Calculated properties

r2SCAN gives N-doped TiC(111)/4H-SiC(0001) interface (N on C site) (3.05×10¹⁴ cm⁻²) (remark: a lone dopant may differ; an idealized interface; this method failed its lab check on Si and Ge) a shift of the electron barrier (doped less clean) of 0.01 eV.
HSE06 with spin–orbit coupling predicts that InSb/MgSe0.0625Te0.9375 on InSb(110) has a hole barrier from the first layer into the second of 1.501 eV, a calculated first layer's gap of 0.077 eV and a calculated second layer's gap of 2.753 eV.
r2SCAN+rVV10 with HSE06 band edges gives F-43m CdTe(110) on I4/m Ba2CaWO6(112) a valence offset (film less substrate) of 2.52 eV and a conduction offset (film less substrate) of -0.43 eV.
r2SCAN+rVV10 gives Cmcm TiSi2(010) on P-4m2 InGaAs2(100) [zincblende (110)] (remark: this method failed a lab check: work of separation) a work of separation of 1.81 J/m².
r2SCAN+rVV10 gives a film of cubic cadmium telluride (111)B on trigonal BaMg₂Sb₂(0001) a work of separation of 0.92 J/m², a shortest distance across of 2.77 Å and an interface dipole of 0.71 eV.
r2SCAN with HSE06 band edges gives crystalline Al3Ta on amorphous Al2O3 with 7 O/nm² between them (remark: a learned potential made the glass; doubtful) a hole barrier of 4.883 eV.
r2SCAN+rVV10 gives bilayer NbCrSe₅ (remark: this method failed a lab check: work of separation) a work of separation of 0.435 J/m².
r2SCAN+rVV10 gives a film of hexagonal tantalum disilicide (0001) on cubic indium arsenide (110) a shortest distance across of 2.35 Å and an interface dipole of 0.09 eV.
r2SCAN+rVV10 gives monolayer WSe2 on Sn(101) a unrelaxed work of separation of 0.360 J/m², a spacing of 3.191 Å, a work function of the contact of 4.364 eV and a change of vacuum level on adding the sheet of 0.071 eV.
r2SCAN+rVV10 with HSE06 band edges predicts that 1L-tungsten ditelluride/1L-MoSi₂N₄ (remark: this method failed a lab check: barrier for holes) has a hole barrier from the lower sheet into the upper of -1.308 eV.
r2SCAN with HSE06 band edges predicts that crystalline Ru3Cd on amorphous HfO2 with 4.5 O/nm² between them (remark: a learned potential made the glass; doubtful) has a hole barrier of 2.863 eV.
r2SCAN with HSE06 band edges gives the InAlAs₂(001)–ScPt₃ interface (remark: this method failed its lab check) an electron barrier of 0.67 eV and a hole barrier of 0.69 eV.